Calculated properties

r2SCAN gives V_O near the Al2O3/Al0.25Ga0.75N(0001) interface (1.1 Å inside the a-Al2O3 layer, measured from interface 2 with the N-face (000-1) of Al0.25Ga0.75N, site bonded to 3 Al atoms) (remark: one site in one model; one charge is only metastable; the glass itself may hold the carrier; the defect moves or rebonds away from this site; not converged with the cell's size; the same calculation in HSE06 missed its lab check) a -1/-2 trap level above the Al0.25Ga0.75N valence band edge of 3.72 eV.